an O vacancy with added N near the interface of amorphous Al2O3 on amorphous InGaZn4O7, 6.4 Å into the amorphous InGaZn4O7 from interface 1 by DFT (r2SCAN) (remark: one site in one model; a metastable level in HSE06; the glass itself may hold the carrier; the same calculation in HSE06 missed its lab check) -> (0/-1) charge transition level above the VBM of amorphous InGaZn4O7 0.25 eV
defect complex of an oxygen vacancy and an added nitrogen atom near the a-HfO2/a-InGaZn4O7 heterointerface, 0.2 angstroms inside the HfO2 (amorphous) from interface 1 by DFT (r2SCAN) (remark: one site in one model; a metastable level in HSE06; the glass itself may hold the carrier; includes a wider rearrangement of the stack; the same calculation in HSE06 missed its lab check) -> (+2/+1) charge transition level above the VBM of amorphous InGaZn4O7 0.94 eV, (+1/0) charge transition level above the VBM of amorphous InGaZn4O7 1.06 eV